surface reaction MoO2Br2_ads → MoO2Br_ads + Br_ads on single-crystal Mo(321) by harmonic transition-state theory on r2SCAN+rVV10//rev-vdW-DF2 (remark: the same calculation in rev-vdW-DF2 missed its lab check on barriers; it probably has a faster way to split; only an estimate, as no saddle converged) -> log10(k1/s⁻¹), forward step, T = 200 °C 11.1, log10(k1/s⁻¹), forward step, T = 300 °C 11.3, log10(k1/s⁻¹), forward step, T = 400 °C 11.5, log₁₀(k_−1/s⁻¹), reverse step, per site with θ = 1 for each reacting adsorbate, T = 300 °C 6.1, log10 of the reaction probability per gas-surface collision at 300 °C 0.0